DFT results

| compound | system | theory | average distance between the defect S and its 4 neighbouring Ge atoms in a supercell of 64 lattice sites sampled at a single k-point [Å] |
|---|---|---|---|
| germanium (Ge) | sulfur substitutional (S_{Ge}), at the experimental lattice parameter, q = +2, point group Td | DFT (PBEsol) | 2.516 |